As1 Ga5 P2 Sb2 [No. 119] / r2SCAN / mean atomic volume: 24.0 Å^3/atom
Cs2 Sc1 Se4 Y1 [No. 164], +3.6% isotropic strain within the (11-20) plane / LDA / theoretical direct band gap: 1.665 eV
BaZrS4 [C2/c], on the lattice of BaTiS4 / PBEsol (remark: doubtful) / orientationally averaged effective hole mass (harmonic average): 0.879 m_e
PbRu2S6 [P-31m], at 2 GPa / HISS / mean atomic volume: 18.0 Å^3/atom